Within r²SCAN, hexagonal Ca₂VIr₃ (space group P6₃/mmc) is found to have a V quadrupolar coupling constant C_Q (absolute value) of 7.83 MHz and a highest V NQR frequency of 1.68 MHz.
tetragonal La₂NiRuB₂N₂ (space group P-4m2) was studied in r²SCAN, where its Ni quadrupolar coupling constant C_Q (absolute value) equals 26.7 MHz, its highest Ni NQR frequency equals 13.4 MHz, its ruthenium electric field gradient (V_zz) equals 14.4 ×10²¹ V/m², its Ru-site field-gradient asymmetry parameter equals 0.00, its Ru quadrupolar coupling constant C_Q (absolute value) equals 160 MHz and its highest Ru NQR frequency equals 48.1 MHz.
Within r²SCAN, monoclinic KPaVO₅ (space group C2/c) is found to have a V quadrupolar coupling constant C_Q (absolute value) of 6.98 MHz and a highest V NQR frequency of 1.42 MHz.
Within r²SCAN, orthorhombic La₂Ni₄Ga₅ (space group Fmmm) is found to have a Ni quadrupolar coupling constant C_Q (absolute value) of 8.15 MHz and a highest Ni NQR frequency of 4.12 MHz.
Within r²SCAN, MgIrAsO6 (space group P-31c) is found to have an As quadrupolar coupling constant C_Q (absolute value) of 21.0 MHz, a highest As NQR frequency of 10.5 MHz, an oxygen electric field gradient (V_zz) of -9.34 ×10²¹ V/m², an O-site field-gradient asymmetry parameter of 0.65, an O quadrupolar coupling constant C_Q (absolute value) of 5.78 MHz and a highest O NQR frequency of 1.62 MHz.
Within r²SCAN+U, K2ScU3O11 (space group C2/c) is found to have a Sc quadrupolar coupling constant C_Q (absolute value) of 18.8 MHz and a highest Sc NQR frequency of 3.98 MHz.
rhombohedral Rb₂KAg₃P₂ (space group R-3m) was studied in r²SCAN+rVV10, where its K quadrupolar coupling constant C_Q (absolute value) equals 1.46 MHz, its highest K NQR frequency equals 0.728 MHz, its silver electric field gradient (V_zz) equals -21.7 ×10²¹ V/m², its Ag-site field-gradient asymmetry parameter equals 0.17, its phosphorus electric field gradient (V_zz) equals 0.67 ×10²¹ V/m² and its P-site field-gradient asymmetry parameter equals 0.00.
monoclinic Sc₄CoBi (space group C2/c) was studied in r²SCAN, where its Bi quadrupolar coupling constant C_Q (absolute value) equals 278 MHz and its highest Bi NQR frequency equals 46.2 MHz.
Within r²SCAN, hexagonal YRh₂Ga₃ (space group P6/mmm) is found to have a Ga quadrupolar coupling constant C_Q (absolute value) of 46.3 MHz and a highest Ga NQR frequency of 24.6 MHz.
Within r²SCAN, NaCu4Sb2 (space group R-3m) is found to have a Sb quadrupolar coupling constant C_Q (absolute value) of 57.3 MHz and a highest Sb NQR frequency of 17.2 MHz.
orthorhombic ordered Ba₀.₅Ca₀.₅O (space group Pnma) was studied in r²SCAN, where its Ca quadrupolar coupling constant C_Q (absolute value) equals 2.43 MHz and its highest Ca NQR frequency equals 0.496 MHz.
Within r²SCAN+rVV10, tetragonal Rb₂(N₃)I (space group P4/mbm) is found to have an I quadrupolar coupling constant C_Q (absolute value) of 37.2 MHz and a highest I NQR frequency of 10.7 MHz.
BaP3NO11 (space group P21/c) was studied in r²SCAN, where its N quadrupolar coupling constant C_Q (absolute value) equals 0.637 MHz and its highest N NQR frequency equals 0.533 MHz.
Within r²SCAN+rVV10, orthorhombic CsK₂CdCl₅ (space group Immm) is found to have a K quadrupolar coupling constant C_Q (absolute value) of 1.85 MHz, a highest K NQR frequency of 0.937 MHz, a cadmium electric field gradient (V_zz) of -1.09 ×10²¹ V/m² and a Cd-site field-gradient asymmetry parameter of 0.83.
Within r²SCAN+U, monoclinic Ba₃CoMn₂O₉ (space group C2/m) is found to have a Mn quadrupolar coupling constant C_Q (absolute value) of 4.19 MHz and a highest Mn NQR frequency of 1.21 MHz.
orthorhombic InAsO₄ (indium arsenate) (space group Pnma) was studied in r²SCAN, where its As quadrupolar coupling constant C_Q (absolute value) equals 28.8 MHz and its highest As NQR frequency equals 16.1 MHz.